DFT results

Calculations on a neutral Sn-site vacancy in SnSiGe2 (Pmn21) (cell size N_atoms = 32) with DFT-PBEsol yield a near-Fermi-level density of states (DOS, window half-width ≈ 0.4 eV) of 0.246 states/eV per atom.